Simulation summary

Ba₂LaAlTe₅(100) (space group Cmc2₁, #36), outermost layer half a layer of Ba₂LaAlTe₅, subsurface Ba₂LaAlTe₅, from the bulk band edges by r²SCAN+rVV10 -> E_vac − E_VBM 4.70 eV
Ag₂CdSnS₄ (space group I4̄2m, #121), Ag-on-Cd antisite defect (Ag_Cd) by r²SCAN+rVV10 with HSE06 band edges -> ε(0/-) − Ev 0.17 eV, Ec − ε(0/-) 1.14 eV
HgInSeBr (space group P3m1, #156) by r²SCAN+rVV10 -> vertical distance between the top and bottom atoms of a layer 5.55 Å, monolayer strain on release from the crystal -0.4 %, stacking period per layer in the parent crystal 8.60 Å, shortest interatomic distance between layers 3.83 Å
InGaAlSb3 (space group Imm2), Sb vacancy, site 2b at 0 0.5 0.91, in the growth that favours it most by r²SCAN+rVV10 with HSE06 band edges (remark: further charges may be stable) -> formation energy with the Fermi level at midgap 1.93 eV
chalcopyrite GaAlN₂, Al-on-Ga antisite defect (Al_Ga), at the allowed chemical potentials that minimize its formation energy by r²SCAN with HSE06 band edges -> formation energy with the Fermi level at midgap -0.01 eV
SrMgB2O5 (space group P21/c), (100) surface, ending in O over O and MgB, from the bulk band edges by DFT-r2SCAN -> conduction band minimum below the vacuum level 0.97 eV
SrCaSiO₄ (space group P2₁/c, #14), statistically disordered mixed crystal by DFT-r2SCAN -> formation energy -3.29 eV atom⁻¹
K2CdPb (space group Cmcm), (110) surface, ending in K over Pb, from the bulk band edges by DFT-HSE06 -> conduction band minimum below the vacuum level 2.05 eV
KNaNdTaO₅ (space group P4/nmm, #129), Mg-for-Nd substitution (Mg_Nd) by DFT-HSE06 (remark: further charges may be stable; 4f levels left out) -> ε(+/-) − Ev 1.21 eV, Ec − ε(+/-) 3.76 eV
Sr6SnO8 (space group Fm-3m), interstitial Sn by r²SCAN with HSE06 band edges (remark: further charges may be stable) -> FWHM at 300 K of the luminescence from electron capture by a centre of charge +3 0.59 eV
BiHgN (space group P-1), (010) surface, ending in Bi2Hg over Hg and, on the other side, ending in 4 N over Bi2Hg by r²SCAN+rVV10 -> avg. surface energy γs 0.057 J m⁻², work of cleavage 7.1 meV Å⁻², directionally averaged mean tensile surface stress f -0.1 N/m
platinum cobaltate (CoPtO₂) (space group R3̄m, #166), (011̄2) face, outermost layer O, subsurface CoPt by r²SCAN+U -> mean tensile surface stress (τ11 + τ22)/2 1.6 N/m
In₂AsP (space group P4̄m2, #115), As-on-In antisite defect (As_In) by r²SCAN+rVV10 with HSE06 band edges (remark: further charges may be stable) -> ε(2+/+) − Ev 0.32 eV, Ec − ε(2+/+) 0.56 eV, ε(+/0) − Ev 0.67 eV, Ec − ε(+/0) 0.21 eV
4H-SiC (space group P63mc), Si vacancy, site 2a at 0 0 0 by r²SCAN with HSE06 band edges -> ε(2+/+) − Ev 1.43 eV, Ec − ε(2+/+) 1.72 eV, ε(-/2-) − Ev 2.52 eV, Ec − ε(-/2-) 0.62 eV, ε(2-/3-) − Ev 2.90 eV, Ec − ε(2-/3-) 0.24 eV
gold(III) phosphate (AuPO₄) (space group C2/c, #15), (110) face, outermost layer half a layer of Au, subsurface 2 O by DFT-r2SCAN -> E_vac − EF 8.14 eV
Ba₂ZrTiO₆ (space group Fm3̄m, #225), self-trapped hole (STH) by DFT-r2SCAN -> polaron self-trapping energy 0.27 eV, energy level above the valence band maximum 1.09 eV, energy cost of the lattice distortion 0.82 eV
Mg₂CdO₃ (space group P3̄m1, #164), H interstitial defect (Hᵢ) by DFT-HSE06 -> ε(+/0) − Ev 3.62 eV, Ec − ε(+/0) 0.03 eV
CsCl-type cesium chloride, migration of the Cs vacancy, 1- charge state by CCSD(T) embedded in RPA+ (remark: not checked against measurements) -> Em (shortest jump, 4.14 Å) 0.37 eV
1:2 ordered perovskite barium magnesium tantalate, Mg-on-Ba antisite defect (Mg_Ba), on the 1a site, fractional coordinates 0, 0, 0 by r²SCAN with HSE06 band edges -> ε(+/0) − Ev 0.75 eV, Ec − ε(+/0) 4.11 eV
tungsten sulfoselenide (WSeS) (space group P3̄m1, #164), S-site vacancy (V_S) by r²SCAN+rVV10 with HSE06 band edges -> E_ZPL (hole capture, initial charge -1) 1.17 eV, reorganisation energy λ for hole capture by a centre of charge -1 0.08 eV, emission maximum assuming radiative hole capture by a center of charge -1 1.09 eV, PL band width W(300 K) for hole capture by the -1 state 0.15 eV
Ba₇Ge₆(010) (space group Pnma, #62), outermost layer Ba, subsurface Ba and Ge by DFT-r2SCAN -> E_vac − EF 2.44 eV
HfZr4N5 (space group I4/m), (310) surface, ending in HfZr4N5 over HfZr4N5 by DFT-r2SCAN -> E_vac − EF 2.15 eV
MgTi5O10 (space group P21/m), (010) surface, ending in MgTiO2 over 2 O by DFT-r2SCAN -> E_vac − EF 2.24 eV
Zr₀.₇₃₃Y₀.₂₆₇Si (space group Cmcm, #63), statistically disordered mixed crystal by DFT-r2SCAN -> formation energy -0.92 eV atom⁻¹